Calculated properties

At the HISS level, the (11-20) surface of Y2CuAl3 (P3m1) (4.4 Å film) (remark: doubtful: it includes the strain energy of another functional's geometry) shows a surface energy of 1.4 J/m2.
At the PBEsol level, the (110) surface of La3Cu (P4/mmm) (5.1 Å film) shows a surface energy of 0.8 J/m2.
According to r2SCAN+D3(BJ)-ATM, the point defect Gaᵢ⁰ in Mg₆InGa₅ (C2/m) (24-atom supercell, elemental reference states) has a formation energy of 1.1 eV.
At the PET-OMat-S (machine-learned potential) level, AuAg₆Zn₂ (C2/m) (remark: without LO-TO splitting) shows a highest zone-center phonon of 175 cm-1.
At the HISS level, a neutral S vacancy (next to 1 Nb and 2 V) in a sheet of VMoNbS6 (27-atom cell) (remark: doubtful: the k-points may have missed a band edge, or a crossing of bands) shows an ionization potential of 6.5 eV.
At the PBEsol level, a neutral Mg vacancy in MgSe2 (Pnnm) (24-atom cell) (remark: doubtful: the moment doesn't fit the electron count, so bands are partly filled on this k-mesh) shows a net spin moment of the cell of 0.546 μB and a largest spin moment on one atom of 0.053 μB.
At the r²SCAN level, a neutral H vacancy (site 1 of 2) in H3CuZnO3Cl (P21/m) (36-atom cell, from the pure elements) shows a formation energy of 2.1 eV.
According to HSE06, HfTa₂WC₄ (P2/m) has a formation energy of -0.6 eV/atom.
At the r²SCAN level, ZrTaNb₉ (Cm) shows a volume of 18 Å³/atom.
At the PBEsol+DMFT level, Ni₂CuIn (I4/mmm) shows a largest lasting moment of a d shell in the paramagnet of 0.052 μB, a largest instantaneous moment of a d shell of 0.962 μB and a mass enhancement of the quasiparticles of 1.348.
According to r²SCAN, the (010) surface plane of PtNi₅Al₆ (Cmmm) (6.2 Å thick film) has a mean distance to the nearest neighbour of 2.455 Å, a distance between the film's outermost nuclei of 4.336 Å and a shortest distance between two atoms of 2.384 Å.
According to r²SCAN, InGaS₃ (Cc) (remark: doubtful: the cell and its end members may not have kept one structure) has an energy of mixing from Ga2S3 and In2S3 in the Cc structure of 11.45 meV/atom.
According to r²SCAN, the point defect Sc_Co in L10 CoPt (P4/mmm) (1-in-16 replacement) (remark: doubtful: it includes the strain energy of another functional's geometry) has a substitution energy of -2.5 eV.
At the PBEsol level, Mn₄Ni₃Pd (I4/mmm) shows a density of 8.303 g/cm³, a mean distance to the nearest neighbour of 2.541 Å, a lattice constant a of 5.685 Å, a lattice constant c of 6.215 Å, a mean distance from Pd to its 12 nearest neighbours of 2.641 Å and a mean distance from Ni to its 12 nearest neighbours of 2.641 Å.
At the PBEsol level, a (001) film of Pb2O3 (about 9 Å thick) shows an electron affinity of 4.4 eV.
According to optB88-vdW, La₂IrAg (R3̄m) has a mean Fermi velocity of 3.927 10⁵ m/s.
At the WC level, the (100) surface of InAl4PSb4 (I-4) (4.8 Å film) (remark: doubtful: it includes the strain energy of another functional's geometry) shows a surface energy of 0.9 J/m2.
According to LDA, Sn2Si3C4Ge (Imm2) (remark: doubtful: it includes the strain energy of another functional's geometry) has a formation energy of 0.4 eV/atom.
According to HISS, the (100) surface plane of Pt₅Cu₂Ga (Pbam) (8.1 Å thick film) has a theoretical band gap of 0.0 eV.
At the HISS level, the (112̄0) surface plane of BaIrNiCu (R3m) (4.2 Å thick film) shows a theoretical band gap of 0.0 eV.
At the HISS level, ScTa4Fe5 (P4/mmm) shows a magnetic moment of 0.3 μB/atom.
According to r²SCAN, the (101̄0) surface plane of Ga₃As₂Sb (P31m) (12.3 Å thick film) has a surface energy of 0.5 J/m2.
According to DD-r2SCANH, SrGa2B2O7 (Cmcm) has a theoretical widest gap near the Fermi level of 7.917 eV and a theoretical gap between filled and empty levels of 7.917 eV.
At the LDA level, the point defect V_Pd⁰ in RaPdO₂ (Cmcm) (32-atom supercell) (remark: doubtful: the moment doesn't fit the electron count, so bands are partly filled on this k-mesh) shows a theoretical widest gap near the Fermi level of 0.821 eV and a theoretical gap between filled and empty levels of 0.000 eV.
At the HISS level, the (100) surface of BeGeN2 (Pna21) (5.1 Å film) shows an electron affinity of 2.7 eV.
According to r²SCAN, BaPb₃Se₃S (I4/mmm) has a hole mass (harmonic mean over directions) of 0.187 m_e.
According to HSE06, the (001) surface of AuIn8Bi2 (C2/m) (14.5 Å film) (remark: doubtful) has a density of states within about 0.2 eV of the Fermi level of 0.290 states/eV per atom.
According to HSE06, Ti substituting for V in V2W3N5 (P-6m2) (1 in 8) (remark: doubtful: it includes the strain energy of another functional's geometry) has a substitution energy of -1.4 eV.
According to r²SCAN, a neutral Te-on-Fe antisite in FePTe (P21/c) (36-atom cell) has a mean outward shift of the defect site's first shell of neighbours of 0.280 Å and a largest shift of a host atom of 0.369 Å.
At the HSE06 level, the point defect Y_La in Rb₂AcLaSe₄ (P2/m) (1-in-4 replacement) shows a theoretical widest gap near the Fermi level of 3.133 eV and a theoretical gap between filled and empty levels of 3.133 eV.
At the r2SCANh level, the point defect V_S⁰ (site 1 of 5) in ordered Hf₀.₇₅Zr₀.₂₅S₁.₂₅Te₀.₇₅ (Pm) (24-atom supercell) shows a theoretical widest gap near the Fermi level of 0.225 eV and a theoretical gap between filled and empty levels of 0.225 eV.
According to AM05, Mg2Sn2GeO8 (C2/m) has a theoretical widest gap near the Fermi level of 2.320 eV and a theoretical gap between filled and empty levels of 2.320 eV.